Calculated properties

Task: estimate the r2SCAN+rVV10 result for tetragonal MgZn$_2$TeSe$_2$ [I$\bar{4}$m2].
Answer: compression modulus 56 GPa

Q: What does r2SCAN give for tetragonal Ca$_4$YNi$_8$Si$_2$ [I4$_1$/a]?
A: The compression modulus is 107 GPa.

Q: What does r2SCAN give for cubic NaLa$_3$SiSe$_3$ [I4$_1$32]?
A: The compression modulus is 50 GPa.

Task: estimate the r2SCAN result for Mg2PtIn [P63/mmc].
Answer: compression modulus 89 GPa

Q: What does r2SCAN give for PdHfTi2S6 [R-3]?
A: The compression modulus is 67 GPa.

Task: estimate the r2SCAN result for monoclinic Li$_2$Sc$_6$Sb$_3$Te$_6$ [C2/m].
Answer: compression modulus 38 GPa

Q: What does r2SCAN give for rhombohedral CoMn$_2$V$_3$O$_8$ [R$\bar{3}$m]?
A: The compression modulus is 176 GPa.

Task: estimate the r2SCAN result for monoclinic LiMg$_4$CoF$_{12}$ [P2$_1$].
Answer: compression modulus 90 GPa